Computed values

compound	symmetry	system	method	remark	result
TiV₂Co₉	#123	Nb_V center, 1-in-8 replacement	mBEEF	-	density of states within about 0.4 eV of the Fermi level 0.739 states/eV per atom
TiMo2	I4/mmm	-	DFT-HSE06	-	density of states within about 0.4 eV of the Fermi level 0.714 states/eV per atom
Sc5Se4S	I4/m	-	DFT-r2SCAN	doubtful: the average over energy may be far from the value at the Fermi level itself, and can even change the other way	density of states within about 0.4 eV of the Fermi level 0.487 states/eV per atom
Ba₄GeP	#123	-	MS0	-	density of states within about 0.4 eV of the Fermi level 0.516 states/eV per atom
Mo3VSe3Te5	P3m1	neutral Se vacancy (site 1 of 3), 36-atom cell	TASK	-	density of states within about 0.4 eV of the Fermi level 0.113 states/eV per atom; spin polarisation near the Fermi level 62.20 %; net spin moment of the cell 5.007 μB; largest spin moment on one atom 2.164 μB
Pd₇ZnAs₂Te₂	#139	Al_As center, 1-in-4 replacement	DFT-r2SCAN	-	density of states within about 0.4 eV of the Fermi level 0.438 states/eV per atom
Mo3Ge4Si2	C2/m	neutral Mo vacancy (next to 5 Ge and 5 Si), 27-atom cell	DFT-HSE06	-	density of states within about 0.4 eV of the Fermi level 0.102 states/eV per atom
Ga₃Al₃N₅As	#156	Fᵢ× center, 48-atom host supercell	r2SCAN+SOC	-	density of states within about 0.4 eV of the Fermi level 0.061 states/eV per atom
Hf6MnAs2	P31m	neutral Mn-on-Hf antisite (14-fold site), 27-atom cell	DFT-r2SCAN	-	density of states within about 0.4 eV of the Fermi level 0.659 states/eV per atom; spin polarisation near the Fermi level -3.86 %; net spin moment of the cell 5.494 μB; largest spin moment on one atom 1.925 μB
La₃Rh₂Pt₇	#12	-	HSE12	-	density of states within about 0.4 eV of the Fermi level 0.458 states/eV per atom
Ca₂Pt₄Al₃Si	#115	Vac_Ca× center, 30-atom host supercell	DFT-HSE06	-	density of states within about 0.4 eV of the Fermi level 0.368 states/eV per atom
Mo₂Ir₃Co₃	#187	Re_Mo center (site 1 of 2), 1-in-6 replacement	r2SCAN+rVV10	-	density of states within about 0.4 eV of the Fermi level 0.599 states/eV per atom; spin polarisation near the Fermi level -3.05 %; net spin moment of the cell 11.31 μB; largest spin moment on one atom 1.492 μB
UIrSi₃	#107	-	DFT-PBEsol	-	density of states within about 0.4 eV of the Fermi level 1.384 states/eV per atom; spin polarisation near the Fermi level 65.84 %; largest spin moment on one atom 1.878 μB
CaNi₃CuB	#191	Ag_Cu center, 1-in-6 replacement	DFT-HSE06	-	density of states within about 0.4 eV of the Fermi level 0.238 states/eV per atom
Mg6GaO8	Fm-3m	neutral O vacancy (5-fold site), 30-atom cell	vdW-DF-C09	-	density of states within about 0.4 eV of the Fermi level 0.000 states/eV per atom
SnSi	#4	-	DFT-PBEsol	-	density of states within about 0.4 eV of the Fermi level 0.294 states/eV per atom
CeMo₂CSi₂	#123	Al_Si center, 1-in-8 replacement	r2SCAN+D3(BJ)-ATM	-	density of states within about 0.4 eV of the Fermi level 1.128 states/eV per atom
TiCuAl	#107	Zn_Cu center, 1-in-9 replacement	r2SCAN+rVV10	-	density of states within about 0.4 eV of the Fermi level 0.622 states/eV per atom
Sc₂NiAl₈	#123	Zr_Sc center, 1-in-8 replacement	DFT-PBEsol	-	density of states within about 0.4 eV of the Fermi level 0.331 states/eV per atom
niobium digermanide (NbGe₂)	#153	-	DFT (LDA)	-	density of states within about 0.4 eV of the Fermi level 0.353 states/eV per atom
PdAu₄SnAs₂	#71	-	rev-vdW-DF2	-	density of states within about 0.4 eV of the Fermi level 0.432 states/eV per atom
HfV₂P	#63	-	DFT-HSE06	-	density of states within about 0.4 eV of the Fermi level 0.351 states/eV per atom
TiNb₁₂Al₃	#47	Al_Nb× center (site 4 of 5), 32-atom host supercell	r2SCAN+D3(BJ)	-	density of states within about 0.4 eV of the Fermi level 0.954 states/eV per atom
CsCl-type CaHg	#221	In_Hg center, 1-in-16 replacement	DFT-r2SCAN	-	density of states within about 0.4 eV of the Fermi level 0.553 states/eV per atom